Calculated properties

Formula	System	Functional	new Ru–O bond length in the first product [Å]	Mayer bond order between the newly bonded Ru and O atoms in the first product	Hirshfeld atomic charge of ruthenium in product 1 [e]	new H–C bond length in the second product [Å]	Mayer bond order (MBO) of the newly formed H–C bond in the second product
gas-phase protolysis Ru(MeCp)2 + HCOOH → Ru(HCOO)(MeCp) + MeCpH	MeCpH: 1-methylcyclopentadiene	ωB97X-D3(BJ)	2.17	0.78	0.37	1.11	0.92